| Crystal | Symmetry | Case | Functional | Result | observed |
|---|---|---|---|---|---|
| Ag<sub>2</sub>MgGeS<sub>4</sub> | I-42m | - | r²SCAN, averaged at 300 K, over all directions | mean hole mass 1.31 mₑ | - |
| SiC (1 0 0) | Pbam | - | r2SCAN meta-GGA | surface energy 2.21 J/m2 | SiC (phase not stated): mean surface energy = 2.8 J/m² (ceramic) |
| CrV3N4 | P-6m2 | (11-20) surface, no spin | r2SCAN meta-GGA | surface energy 3.31 J/m2 | - |
| ThCr2Si2-type ScCo<sub>2</sub>Si<sub>2</sub> (1 0 3) | - | NSP calculation | DFT (PBEsol) | surface energy 2.14 J/m2 | - |
| MgV<sub>3</sub>O<sub>7</sub> | Cm | - | r²SCAN+U | net moment 0.00 μB/atom | - |
| YHfOF<sub>5</sub> | Pmc2<sub>1</sub> | - | r2SCAN meta-GGA | volume 11.7 Å³/atom | - |
| Pb<sub>3</sub>HfSn<sub>2</sub>O<sub>9</sub> | P-3 | - | HSE06 hybrid DFT | computed band gap 3.94 eV | - |
| Mn<sub>4</sub>FeGe<sub>3</sub> (10-10) | P-31m | - | r2SCAN meta-GGA | surface energy 1.37 J/m2 | - |
| α-MoO<sub>3</sub> | - | - | r²SCAN+D4 | lattice thermal conductivity in its best direction at 300 K by the Boltzmann equation in r2SCAN 11.30 W/(m K) | - |
| Li<sub>8</sub>Sb (10-10) | P-3m1 | - | r2SCAN meta-GGA | surface energy 0.55 J/m2 | - |
| Ni2MnS3 | P63/mmc | - | r2SCAN meta-GGA | volume 14.9 Å³/atom | - |
| PbSeS | Ima2 | - | r²SCANh | net moment 0.00 μB/atom | - |
| Hf2TiTaAl3 | P6mm | - | a learned potential, quasi-harmonic to first order, on a structure that the potential relaxed and DFT didn't | mean linear thermal expansion at 300 K by a learned potential 8.1 10⁻⁶/K; mean linear thermal expansion from 300 to 1000 K by a learned potential 8.6 10⁻⁶/K; mean Grüneisen parameter at 300 K by a learned potential 1.49; thermal pressure coefficient at 300 K by a learned potential 3.19 MPa/K; thermal expansion along a at 300 K by a learned potential 7.8 10⁻⁶/K; thermal expansion along b at 300 K by a learned potential 7.8 10⁻⁶/K | - |
| Sc<sub>3</sub>InO<sub>6</sub> (1 1 1) | Ibca | - | r2SCAN meta-GGA | ionization energy 6.36 eV | - |
| Ba<sub>3</sub>SrNiO<sub>5</sub> | P4/nmm | - | HSE06, on the structure from r²SCAN+U | electronic permittivity 3.79 | - |
| Ta<sub>4</sub>Ag<sub>7</sub>Al<sub>29</sub> | P4/mmm | - | r2SCAN meta-GGA | mean ε2 of the transitions between bands from 800 to 2500 nm 73.7; mean absorption of a small sphere in water from 700 to 1350 nm 2.2 μm² per μm³; mean absorption of a small sphere in water from 400 to 700 nm 11.1 μm² per μm³ | - |
| In<sub>2</sub>(PCl<sub>3</sub>)(PF<sub>6</sub>)<sub>2</sub> | R3 | gap: G0W0 | G0W0@r²SCAN | computed least direct gap by G0W0, before the exciton 7.74 eV | - |
| BaHfTe<sub>3</sub> | Pnma | temperature: 600, bands: hse06, carriers: electrons, doping: 19 | AMSET without the carriers' screening of phonons (r²SCAN's bands fitted to HSE06's, with spin-orbit coupling) | Seebeck coefficient with 10¹⁹ electrons per cm³ at 600 K by AMSET -398 μV/K; peak power factor with electrons at 600 K by AMSET 19.4 μW/(cm K²); peak power factor with electrons at 600 K by AMSET along the best axis 23.8 μW/(cm K²); ratio of the best axis's peak power factor with electrons at 600 K by AMSET to the worst axis's at that doping 1.7; peak figure of merit with electrons at 600 K for an assumed lattice 0.77 | - |
| TaBO<sub>4</sub> | I4<sub>1</sub>/a | - | HSE06 hybrid DFT | computed least direct gap 4.92 eV; computed band gap with spin-orbit coupling 4.73 eV; density 8.78 g/cm³; energy above competing phases 223 meV/atom | TaBO4 (behierite, I41/amd): density = 7.86 g/cm³ |
| YBi3Te6 | R-3m | - | r²SCAN+rVV10 | shear modulus 17 GPa; Young's modulus 43 GPa | - |
| Be<sub>2</sub>BN (11-23) | R-3m | - | r2SCAN meta-GGA | work function 3.52 eV | - |
| KPbAs (2 1 0) | Pnma | - | r²SCAN+rVV10 | surface energy 0.38 J/m2 | - |
| TiTa2O6 | P42/mnm | double counting: following, kelvin: 600 | PBEsol+DMFT at 600 K, paramagnetic | paramagnet's gap by DMFT 1.3 eV; paramagnet's largest lasting local moment along one axis by DMFT 1.84 μB; largest instantaneous local moment along one axis by DMFT 2.02 μB | - |
| InSbSeS<sub>2</sub> | R-3m | - | HSE06+D3 | strongest Raman line above 50 cm⁻¹ in HSE06 293 cm⁻¹; scattering efficiency of the strongest Raman line above 50 cm⁻¹ in HSE06 17926.7 10⁻⁹ per cm and steradian; scattering efficiency of all the Raman lines above 50 cm⁻¹, longitudinal ones aside, in HSE06 60005.4 10⁻⁹ per cm and steradian; share of the strongest Raman line in the spectrum's area, in HSE06 30 %; highest vibration at Γ, without the longitudinal shift, in HSE06 293 cm⁻¹ | - |